HfZr2N (100) (#36), 8.0 Å film | HSE06 | density of states within about 0.2 eV of the Fermi level 0.522 states/eV per atom
Mn3Co2Ge3 (#193) | PBEsol | magnetic moment 1.14 μB/atom